formula, space group, theory, bulk modulus B_0 [GPa]
SrPdSbO6, No. 149, DFT-r2SCAN, 101
ScZrInGa, No. 99, DFT-r2SCAN, 90